Simulation summary

According to GGA-PBEsol, P42/nmc-phase ZrO2 whose cation sites are 12.5% Sb and whose O sites are 3.12% vacant, the vacancies compensating the dopant (zero pressure, one Zr28Sb4O62 SQS) (remark: the same calculation in r2SCAN+rVV10 missed its lab check; the tetragonal cell is distorted, and is tetragonal only on average) has a ⟨ε^S⟩, static relative permittivity of 39.4, a smallest principal component of the clamped static dielectric tensor of 26.8, a second-largest principal static permittivity at constant strain of 43.0 and a maximum principal static dielectric constant, strain-clamped of 48.4. At the HSE level, Be-Ti co-doped wurtzite GaN with 8.33% Be and 8.33% Ti on the cation sites (zero pressure, one Ga40Be4Ti4N48 SQS) (remark: not checked against measurements) shows a basal-plane static dielectric constant at fixed strain of 10.17 and an ε33^S (static) of 12.00. At the LAK level, hexagonal MgB2 (remark: not checked against measurements) shows a product of bulk resistivity and electron mean free path for current along a, with constant mean free path of 8.79 ×10⁻¹⁶ Ω m², a ρλ along the c axis at constant λ of 10.9 ×10⁻¹⁶ Ω m² and a product of bulk resistivity and electron mean free path, averaged over current directions, with constant mean free path of 9.41 ×10⁻¹⁶ Ω m². According to CCSD(T) with measured sublimation enthalpies and rev-vdW-DF2's formation energy of the solid, the reaction TiCl4(g) + 9/2 SiH3Cl(g) → TiSi(s) + 3/2 SiHCl3(g) + 2 SiCl2(g) + 6 H2(g) has a ΔHr at 298 K of 2.09 eV.